orthorhombic (Pca2_1) Hf0.5Zr0.5O2(001) ferroelectric capacitor with O-terminated RuO2(100) electrodes at zero bias, 8 cation planes thick, ordered alloy, rutile RuO2 strained to fit the film, abrupt single-domain model, polarization counted from cubic fluorite, with 1 O added for each outermost cation at its top interface by RPBE on r2SCAN+rVV10 geometries (remark: not checked against measurements; carriers spilled into the film in r2SCAN+rVV10, so barriers and fields reflect a pinned band edge, not the interface; sensitive to spin; such voltages were far off in lab checks, mostly with the wrong sign) → built-in potential difference at zero D field (electron SBH, top minus bottom) 1.61 V